First-principles data

CaZnGa3 in No. 107
functional: DFT (r2SCAN)
dip position in the reflection spectrum: 460 nm
dip reflectivity R_dip: 58 %

Hf6Al2N in No. 225
functional: DFT (r2SCAN)
R(450 nm): 51 %
R(550 nm): 45 %
R(633 nm): 54 %
R(650 nm): 54 %

Ca2PdBi2 in C2/m
functional: r²SCAN+rVV10
Ca 3d contribution to N(EF) in states per eV per Ca atom: 0.22
Pd 4d contribution to N(EF) in states per eV per Pd atom: 0.26
Bi 6s contribution to N(EF) in states per eV per Bi atom: 0.026
Bi 6p contribution to N(EF) in states per eV per Bi atom: 0.50

Ti2VCo3 in P4/mmm
functional: DFT (r2SCAN)
R(450 nm): 55 %
R(550 nm): 50 %
R(633 nm): 49 %
R(650 nm): 49 %

C24H18N6O2 in No. 2
functional: r²SCAN+rVV10
mean atomic volume: 9.0 A^3/atom

Cs2CoMnS4 in Fddd
functional: DFT (r2SCAN)
mean-field transition temperature TMF: 2320 K
paramagnetic Curie temperature θp: -2850 K
magnon energy bandwidth: 331 meV

La3AlC in Pm-3m
functional: DFT (r2SCAN)
compression modulus: 58 GPa

FePd4Au3 in No. 123
functional: DFT (r2SCAN)
formation energy per atom: -0.13 eV atom⁻¹

ErTaO4 in C2/c
functional: hybrid DFT (HSE06)
remark: 4f levels left out
calculated smallest valence-to-conduction band separation at the same k-point: 5.91 eV
calculated Eg^SOC: 5.71 eV
calculated min. direct gap (incl. SOC): 5.87 eV

Ba2SrBi2 in No. 36
functional: r²SCAN+rVV10
mean atoms-in-molecules (AIM) charge on Ba: 1.27 e
mean atoms-in-molecules (AIM) charge on Sr: 1.30 e
mean atoms-in-molecules (AIM) charge on Bi: -1.92 e

SrCu7Zn5 in No. 44
functional: DFT (r2SCAN)
ε″ (interband, 3 eV): 7.7
ε″ (interband, 5 eV): 4.9

La2Pd2Cu in No. 71
functional: DFT (r2SCAN)
worst-axis resistivity scaling figure of merit ρ0 × λ: 19.1 ×10⁻¹⁶ Ω m²